DFT results

According to r²SCAN, TiSi2 (Fddd) (C54 cell with b < a < c, fully relaxed shear deformation in the (001)[100] slip system) has a G (small strain) of 79 GPa.
At the r2SCAN+rVV10 level, one H2O molecule in a-Si2N2O (at rest in the lowest-energy site of one cell, centered 2.05 Å from the nearest atom of the pristine glass, shortest contact O–Si 1.91 Å) (remark: a learned potential made the glass; for the intact gas, which may also react with the glass) shows a 7th highest harmonic normal-mode frequency of the gas species with the glass network fixed of 370 cm⁻¹, a 8th highest harmonic normal-mode frequency of the gas species with the glass network fixed of 300 cm⁻¹ and a 9th highest harmonic normal-mode frequency of the gas species with the glass network fixed of 150 cm⁻¹.
At the r2SCAN+rVV10 level, NH3 at the mono-H-terminated Si(110) surface, one H per topmost Si (molecular adsorption, coverage 0.80 nm⁻²) shows a Bader charge on the adsorbate (net, positive for electron loss) of 0.01 e and a vacuum level shift ΔE_vac due to adsorption of -0.41 eV.
According to r²SCAN, GaN:Be (P6₃mc) with [Be] = 9.2×10²⁰ cm⁻³ (2.08% of Ga sites) (neutral dopants in a periodic supercell, undoped r2SCAN lattice parameters, without SOC) (remark: not checked against measurements) has a carrier group velocity at the Fermi surface divided by that of the pristine host band, corrected for the array's zone folding of 0.98, a spectral weight retained by the unfolded band at E_F of 94 %, a proportion of the band's wavefunction weight on Be sites at E = E_F of 0.5 % and a wavefunction weight of the undoped band on the replaced atom at k_F of 0.5 %.
According to r2SCAN+rVV10, an O atom (bonded to H and C, and to Mo of the surface) of intact adsorbed HCOOH on pristine Mo(110) (coverage = 0.89/nm2) has an O–H bond length of 0.97 Å, an O–C bond length of 1.46 Å, an adsorbate–surface O–Mo bond length of 2.23 Å and a Δz above the uppermost heavy atom of the adsorbate-free surface of 2.2 Å.
At the HSE06 level, Al on La's site in hexagonal La2O3 (P-3m1) (charge -1, spin 1/2, about Cs symmetry, nucleus: O with 4 La at 2.32 to 2.43 Å, 2.43 Å from the atom with the most spin, mean of 2 alike) (remark: the cell is far too small for this state) shows an isotropic ¹⁷O HFCC of -2.07 MHz, a ¹⁷O dipolar hyperfine coupling T (A∥ = a_iso + 2T) of -3.90 MHz, a ¹⁷O quadrupolar coupling constant C_Q of 0.94 MHz, an EFG asymmetry (V_xx − V_yy)/V_zz of 0.79, a spin-up minus spin-down electron count in the atom's Voronoi cell of 0.075 electrons and a net p-electron spin within the atom's projector augmented-wave sphere of 0.015 electrons.
At the r2SCAN on r2SCAN+rVV10 geometries level, w-Al0.583Ga0.417N with a 180° domain wall on (10-10) (IDB*-type inversion domain wall (zigzag), one random occupation of a 216-site cell) (remark: not checked against measurements) shows a domain wall energy density of 288 mJ/m² and a mean domain-wall motion barrier (rigid planar wall, one step) of 566 mJ/m².
At the LAK + Boltzmann transport with a constant mean free path level, Heusler YPd2In (r²SCAN geometry) (remark: the same calculation in r2SCAN missed its lab check; the lattice has imaginary phonons at 295 K in one or more functionals; the mean Hall coefficient's sign depends on the scattering that is assumed) shows an ordinary Hall effect (OHE) coefficient at 295 K (weak field, negative for electrons) of 0.952 ×10⁻¹⁰ m³/C.
At the GGA-PBEsol level, a 3-atom Rh cluster on bare TiN(100) (unreacted with the surface) (remark: the same calculation in r2SCAN+rVV10 missed its lab check) shows an energy of the heaped or upright form less the flat-lying form of 0.85 eV.
At the r2SCAN with HSE06 band edges + a polaron self-interaction correction level, a La_Ti center in tetragonal BaTiO3 (P4mm) (optimal growth conditions for doping, La at -7.53 eV and Ti at -8.88 eV on a chemical-potential scale where the pure elements are 0) (remark: the perfect host is probably unstable at 0 K; not checked against measurements) shows a defect formation energy at the valence band maximum (q = 0) of 2.73 eV.
According to r2SCAN+rVV10, a 4-layer stack of BN in Ab Bc Cb Ac stacking (atomic planes listed from the bottom, A/B/C for anions and a/b/c for cations) (remark: not checked against measurements) has a site-averaged electrostatic potential difference φ_2 − φ_1 (layers indexed bottom to top) of 141.6 mV, an interlayer charge transfer (electrons moving from layer 1 up to layer 2) of -3.28 ×10¹² cm⁻², a site-averaged electrostatic potential difference φ_3 − φ_2 (layers indexed bottom to top) of 0.0 mV, an interlayer charge transfer (electrons moving from layer 2 up to layer 3) of 0.00 ×10¹² cm⁻², a site-averaged electrostatic potential difference φ_4 − φ_3 (layers indexed bottom to top) of -141.6 mV and an interlayer charge transfer (electrons moving from layer 3 up to layer 4) of 3.28 ×10¹² cm⁻².
According to r²SCAN, a B_i center in β-SiC has a Bader charge of the B atom in charge state +3 of 1.77 e, a Bader charge of the B atom in charge state +2 of 1.38 e and a Bader charge of the B atom in charge state +1 of 0.79 e.
According to scalar-relativistic CCSD(T), an isolated pair of neutral Zn and Rh atoms (lowest electronic state found, head-on collision, by centre-of-mass energy) (remark: not checked against measurements) has a distance of closest approach r_0 at E = 1 eV of 1.873 Å, a distance of closest approach r_0 at E = 3 eV of 1.757 Å, a distance of closest approach r_0 at E = 10 eV of 1.560 Å, a distance of closest approach r_0 at E = 30 eV of 1.333 Å, a distance of closest approach r_0 at E = 100 eV of 1.070 Å and a distance of closest approach r_0 at E = 300 eV of 0.834 Å.
According to transition-state theory on r2SCAN+rVV10, the reaction C6H11* + H2 → C6H12 + H* at a full inhibitor layer of 3-hexyne (bound by hexyne + H* → C6H11*; 2.8 per nm²) on native copper oxide modeled as Cu2O(100) with 5.6 bridging OH nm⁻² (in-plane cell area 1.43 nm², pressure of the gas 10 Pa) (remark: this method missed its lab check on layers' densities and losses; a spin crossing wasn't calculated; with estimated vibrations) has a log10 of the site-normalized net reaction rate in s⁻¹ at 150 °C, with competing channels neglected of -19.1, a log10 of the site-normalized net reaction rate in s⁻¹ at 250 °C, with competing channels neglected of -14.7, a log10 of the site-normalized net reaction rate in s⁻¹ at 350 °C, with competing channels neglected of -11.7 and a log10 of the site-normalized net reaction rate in s⁻¹ at 450 °C, with competing channels neglected of -9.5.
According to r2SCAN ΔSCF on r2SCAN+rVV10 geometries, a surface Al atom (bonded to F and 3 N; 1.6 Å below the surface's top heavy atom; one of 6 alike) of AlN(10-10), with one F on each top Al and one H on each top N (remark: its lab check passed, but had no case like this; its calibration, in a metal, may not carry over) has a binding energy E_b of the aluminum 2p3/2 level with respect to the vacuum level on a scale anchored to one measured peak of 80.33 eV.
According to r²SCAN, wurtzite Al0.67Sc0.33N doped with 8.33% La on the cation sites ((0001) thin film under +1% biaxial strain, one quasirandom Al28Sc16La4N48 supercell) (remark: the same calculation in HSE06 missed its lab check) has a computed band gap E_g (counting any defect levels) of 2.96 eV.
According to B3LYP-D4/C-PCM, the intermediate in the aqueous cleavage of the Ga-N bond of Ga(OH)2(H2O)-NHGa(OH)2(H2O) (a cluster model of GaN) by NH2OH (by its O) (3 further explicit waters, etchant at 1 mol/L, a path on which the metal first binds the new group; at this point: with the bond whole and a new group other than water on the metal) has a Ga–N distance to the leaving group of 1.984 Å.
According to transition-state theory on r2SCAN+rVV10, trichloro(cyclopentadienyl)hafnium adsorbed on a full inhibitor layer of aniline (bound by aniline → C6H6N* + ½ H2; 2.0 per nm²), less one molecule per cell, on bare W(110) surface (1.48 nm² supercell) (remark: not checked against measurements; with estimated vibrations) has an Arrhenius parameter E_a of molecular desorption at 250 °C of 2.59 eV, a log10 A (s⁻¹), molecular desorption, 250 °C of 18.7, a log10 of the rate coefficient for molecular desorption in s⁻¹ at 150 °C of -12.2, a log10 of the rate coefficient for molecular desorption in s⁻¹ at 250 °C of -6.3 and a log10 of the rate coefficient for molecular desorption in s⁻¹ at 350 °C of -2.3.
According to ωB97M-V//ωB97X-D3(BJ), bond cleavage in isolated HfCl3(OAc)⁻ giving HfCl3 + OAc⁻ (remark: not checked against measurements) has a reaction energy for dissociation at 0 K of 3.41 eV.
At the r2SCAN+rVV10 level, a C atom (bonded to 3 C, and to Ru of the surface) of intact adsorbed benzaldehyde on pristine Ru(0001) (coverage = 0.99/nm2) shows a smallest bonded C–C distance of 1.45 Å, a maximum C–C bond length of 1.46 Å, an adsorbate–surface C–Ru bond length of 2.51 Å and a Δz above the uppermost heavy atom of the adsorbate-free surface of 2.1 Å.
According to PBEsol on HSE06 geometries, F_i-N_O in monoclinic HfO2 (P21/c) (charge -1, spin 1/2, on the O site with 3 Hf at a mean 2.08 Å, about C1 symmetry, nucleus: Hf with 7 O at 2.05 to 2.31 Å and 1 F at 2.20 Å, 4.19 Å from the atom with the most spin) (remark: this charge is never the stable one) has a spin-up minus spin-down electron count in the atom's Voronoi cell of 0.006 electrons.
At the LAK on r2SCAN geometries level, an H atom (neighbours Zn at 1.62 Å (which has 3 O), In at 2.04 Å (5 O); nearest O at 2.71 and 2.83 Å) at interstitial H (charge -1; as H on metal; nearest metals Zn at 1.6 Å, In at 2.0 Å, Zn at 3.0 Å, Ga at 3.1 Å and Zn at 3.2 Å) in In-Ga-Zn oxide (amorphous, 5:1:6 metal atomic ratio) (remark: such values missed their lab check, which had only other elements; a learned potential made the glass; usually not the lowest form at this charge) shows a C_Q(²H) of 0.071 MHz and an electric-field-gradient (EFG) asymmetry η of 0.14.
At the r2SCAN+rVV10 level, the ligand transfer F* + Si(CH3)3(NMe2) → NMe2* + SiF(CH3)3, which hands NMe2 to a top In atom (originally bonded to 3 O and 3 F) on fluorinated bixbyite In2O3(111), with 3.4 F per nm² (1.78 nm² cell) shows a ΔE_ZPE for the barrier measured from the adsorbed state of -0.01 eV, a ΔZPE of the transition state relative to the separated reactants of -0.02 eV and a ZPE correction to the adsorption energy before reaction of 0 eV.
According to scalar-relativistic r2SCAN, an isolated Kr⁰–I⁰ atom pair (putative electronic ground state) has a HOMO level at 0.3 Å separation of -3.84 eV, a HOMO level at 0.35 Å separation of -2.92 eV, a HOMO level at 0.4 Å separation of -2.76 eV, a HOMO level at 0.45 Å separation of -3.35 eV, a HOMO level at 0.5 Å separation of -3.82 eV and a HOMO level at 0.6 Å separation of -3.61 eV.